{"compound": "CeAgAs2", "space_group": "P4/nmm, no. 129", "method": "r²SCAN", "resistivity–mean free path product along the worst axis [×10⁻¹⁶ Ω m²]": 263}
{"compound": "Ta4Nb2C3P3", "space_group": "C2/c, no. 15", "method": "r²SCAN", "resistivity–mean free path product along the worst axis [×10⁻¹⁶ Ω m²]": 14.4}